Simulation summary

Calculations on a neutral Hf-on-Ir antisite defect (Hf_Ir) in B4 Hf1 Ir3 (P6_3/m) (32-atom supercell) with rev-vdW-DF2 yield a density of states within about 0.4 eV of the Fermi energy of 0.270 states/eV per atom.
With optB88-vdW, we obtain for a neutral P-on-Pd antisite defect (P_Pd) in La1 P2 Pd4 (P4_2/mnm) (28-atom supercell) a density of states within about 0.4 eV of the Fermi energy of 0.499 states/eV per atom.
With r2SCAN, we obtain for Pb substituting for In in Mg2AuIn (P4/mmm) (1 in 8) a density of states within about 0.4 eV of the Fermi energy of 0.334 states/eV per atom.
With r2SCAN, we obtain for Ti substituting for Ni in Ni2In3 (P-3m1) (1 in 12) a density of states within about 0.4 eV of the Fermi energy of 0.395 states/eV per atom.